Simulation summary

Compound; Symmetry; Case; Theory; Remark; Result
amorphous SiO2 with 1.4 free OH per nm²; -; "etch step (*O)SiF3 + H2O(g) → *OH + SiF3(OH)(g) (H2O breaking the last Si-O back bond; once the site has reacted with 2 HF), at the Si that starts bonded to F at 1.56, F at 1.57, F at 1.58 and O at 1.59 Å, whose 1.59 Å bond breaks, 1.45 nm² cell"; transition-state theory on rev-vdW-DF2//r²SCAN+rVV10; "r2SCAN+rVV10 missed its lab check on barriers; a higher saddle may lie on the way; one patch of a glass that a learned potential made; one site of one small amorphous model; the surface is metastable, as it has a lower form"; "log10 of the rate of crossing the barrier in s⁻¹ (from the gas at 1 Torr, per free site, 25 °C) -5.2; log10 of the rate of crossing the barrier in s⁻¹ (from the gas at 1 Torr, per free site, 250 °C) -2.4; log10 of the rate of crossing the barrier in s⁻¹ (from the gas at 1 Torr, per free site, 600 °C) -0.8; log10 of the rate constant of crossing the barrier in s⁻¹ (from the adsorbed state, 25 °C) -2.8; log10 of the rate constant of crossing the barrier in s⁻¹ (from the adsorbed state, 250 °C) 3.4; log10 of the rate constant of crossing the barrier in s⁻¹ (from the adsorbed state, 600 °C) 6.6"
monoclinic HfO2; P2_1/c, monoclinic; tantalum–carbon defect pair (Ta_{Hf}–C_{O}), charge 0, spin 1/2, on the O site with 4 Hf at a mean 2.20 Å, about C1 symmetry, nucleus: Ta with 6 O at 1.96 to 2.26 Å and 1 C at 2.03 Å, part of the defect, 2.03 Å from the atom with the most spin; DD-PBE0 on HSE06 geometries; "transition-metal guests' couplings missed their lab check; this charge is never the stable one; the isotropic part lacks core polarization"; axial ¹⁸¹Ta hyperfine coupling b (A∥ = a + 2b) 3.87 MHz